DFT results

InTiF5 in Imm2, (010) surface, 8.9 Å film by HSE12 -> EA 4.5 eV